[r2SCAN+rVV10] In2AlAs3 [I-4m2]: theoretical density = 5.09 g/cm3, E_hull (compound itself excluded from the hull) = 13 meV atom⁻¹, cohesive energy = 3.47 eV/atom